Computed values

compound & system & theory & remark & highest occupied level relative to that of the polar Pca2_1 phase, aligned at the anions [eV] & conduction-band offset relative to the polar Pca21 phase (anion-aligned) [eV] \\
\hline
Sc/V-codoped ZrO2 in the antipolar Pbca phase, 6.25 cation% Sc and 6.25 cation% V & zero stress, one Zr28Sc2V2O64 special quasirandom structure (SQS) & HSE06 on r2SCAN+rVV10 geometries & not checked against measurements & -0.05 & -0.21 \\